Computed values

| compound | system | method | remark | result |
|---|---|---|---|---|
| α-cristobalite SiO2(101) terminated by 4.9 non-geminal single silanol groups per nm² | reaction O-SbCl2* + Sb(SiMe3)3 → O-SbCl(Sb(SiMe3)2)* + SiMe3Cl (ligand swap with a co-reactant; following O-H* + SbCl3 → O-SbCl2* + HCl; the grafted Sb is bonded to one O of the surface), 1.63 nm² cell | ωB97M-V//r2SCAN+rVV10 | not checked against measurements | adsorption energy prior to reaction, negative for binding -1.02 eV; E(separated products) − E(separated reactants) -1.05 eV; E(adsorbed products) − E(separated reactants), before desorption -1.80 eV; energy required to desorb the gaseous product 0.75 eV |
| 2×1-reconstructed Si(100) surface with each dimer atom capped by a single hydrogen atom | reaction Si-H* + Ti(C5Me5)(OMe)3 → Si-Ti(C5Me5)(OMe)2* + MeOH (ligand exchange on a hydrogen-ended surface), 1.18 nm² cell | HSE06-D3(BJ)//r2SCAN+rVV10 | not checked against measurements | adsorption energy prior to reaction (negative values indicate binding) -0.86 eV; net energy change from isolated reactants to isolated products 0.23 eV; E_rxn at the preferred site among those considered (non-interacting reactants to non-interacting products) -0.03 eV; energy of reaction with all products still adsorbed, relative to the isolated reactants 0.17 eV; ΔE_des (gaseous product) 0.07 eV |
| Ge(100)-2×1 with the dangling bond of every dimer atom saturated by one F | etch step Br2(g) → Br (on a further Ge and a further Ge) + Br (on the site's own Ge), with the surface's Ge-Ge parted, and Ge-F formed (the first reaction of Br2 near the Ge-Ge back bond of (*Ge)2GeF2; once the site has reacted with 1 F2), 1.28 nm² cell | r2SCAN+rVV10 | not checked against measurements | pre-reaction adsorption energy (negative = favorable) -0.33 eV; E(product) − E(separated reactants) -1.54 eV |